Crystal; Space group; Theory; Wave-like tunneling fraction of the lattice thermal conductivity at 300 K calculated with r2SCAN [%]; Lattice thermal conductivity anisotropy ratio κ_max/κ_min at 300 K (BTE, r2SCAN); Smallest eigenvalue of the κ_L tensor at 300 K (r2SCAN-BTE) [W m⁻¹ K⁻¹]; Mean relative phonon linewidth at 300 K (r2SCAN) [%]; max. principal κ_L (300 K, BTE, r2SCAN) [W m⁻¹ K⁻¹]; Phonon mean free path at 50% cumulative lattice thermal conductivity at 300 K (BTE, r2SCAN) [nm]
K2Cu2TiS4; P42/mcm; DFT-r2SCAN; 8; 2.05; 1.09; 2.9; 2.23; 14.4